Calculated properties

hybrid DFT (HSE06) gives calcium incorporated on the indium sublattice (Ca_In) in cubic In2O3 (on the In site with 6 O neighbours at a mean 2.18 Å, net spin 2 μB at charge +1 and 1 μB at charge 0) (remark: the same atoms are lower as another defect; from an extrapolated curve; such values missed their lab check) a Franck–Condon relaxation energy in charge state +1 after a vertical transition from charge state 0 of 0.86 eV and a S_HR in charge state +1, from the geometry of charge state 0 of 30. hybrid DFT (HSE06) gives La on Zr's site next to a vacancy of O in HfZrO4 (space group Pc) (on the O site with 1 Hf + 2 Zr neighbours at a mean 2.11 Å, net spin 0 μB at charge -1 and 1 μB at charge -2) (remark: one charge is never the lowest (negative U); such values missed their lab check) a Franck–Condon relaxation energy in charge state -1 after a vertical transition from charge state -2 of 0.86 eV, a S_HR in charge state -1, from the geometry of charge state -2 of 22, an effective phonon frequency ħΩ for charge state -1 in the -1/-2 configuration coordinate diagram of 30 meV, a Franck–Condon relaxation energy in charge state -2 after a vertical transition from charge state -1 of 0.73 eV, a S_HR in charge state -2, from the geometry of charge state -1 of 19 and an effective phonon frequency ħΩ for charge state -2 in the -1/-2 configuration coordinate diagram of 29 meV. hybrid DFT (HSE06) predicts that the scandium-carbon pair (Sc_Si–C_i) in 4H-SiC (space group P6_3mc, #186) (on the quasi-cubic site of Si, net spin 0 μB at charge +3 and 1 μB at charge +2) (remark: the same atoms are lower as another defect; one charge is never the lowest (negative U); an unsure charge correction; such values missed their lab check) has a Franck–Condon relaxation energy in charge state +3 after a vertical transition from charge state +2 of 0.51 eV, a S_HR in charge state +3, from the geometry of charge state +2 of 7.0, an effective phonon frequency ħΩ for charge state +3 in the +3/+2 configuration coordinate diagram of 67 meV, a Franck–Condon relaxation energy in charge state +2 after a vertical transition from charge state +3 of 0.51 eV, a S_HR in charge state +2, from the geometry of charge state +3 of 7.0 and an effective phonon frequency ħΩ for charge state +2 in the +3/+2 configuration coordinate diagram of 68 meV. DFT (r2SCAN) predicts that the hafnium-oxygen pair (Hf_In–O_i) in monoclinic InGaZnO4 (space group P2/m, #10) (with its cations ordered, on the In site with 6 O neighbours at a mean 2.19 Å, net spin 1 μB at charge +2 and 0 μB at charge +1) (remark: one charge would lose its carrier to a band; from an extrapolated curve; such values missed their lab check) has a Franck–Condon relaxation energy in charge state +2 after a vertical transition from charge state +1 of 0.91 eV and a S_HR in charge state +2, from the geometry of charge state +1 of 33. DD-r2SCAN predicts that the aluminum-platinum pair (Al_Si–Pt_Si) in Si (net spin 1 μB at charge 0 and 0 μB at charge -1) (remark: the spin is unsure; such values missed their lab check) has a Franck–Condon relaxation energy in charge state 0 after a vertical transition from charge state -1 of 0.15 eV, a S_HR in charge state 0, from the geometry of charge state -1 of 9.7, an effective phonon frequency ħΩ for charge state 0 in the 0/-1 configuration coordinate diagram of 15 meV, a Franck–Condon relaxation energy in charge state -1 after a vertical transition from charge state 0 of 0.16 eV, a S_HR in charge state -1, from the geometry of charge state 0 of 11 and an effective phonon frequency ħΩ for charge state -1 in the 0/-1 configuration coordinate diagram of 15 meV. hybrid DFT (HSE06) gives the aluminum-silicon pair (Al_Si–Si_N) in beta-Si3N4 (space group P6_3/m, #176) (on the N site with 3 Si neighbours at a mean 1.73 Å, net spin 0 μB at charge +2 and 1 μB at charge +1) (remark: it has rearranged away from the named sites; one charge is never the lowest (negative U); such values missed their lab check) a Franck–Condon relaxation energy in charge state +2 after a vertical transition from charge state +1 of 1.71 eV, a S_HR in charge state +2, from the geometry of charge state +1 of 40, an effective phonon frequency ħΩ for charge state +2 in the +2/+1 configuration coordinate diagram of 39 meV, a Franck–Condon relaxation energy in charge state +1 after a vertical transition from charge state +2 of 1.55 eV, a S_HR in charge state +1, from the geometry of charge state +2 of 50 and an effective phonon frequency ħΩ for charge state +1 in the +2/+1 configuration coordinate diagram of 28 meV.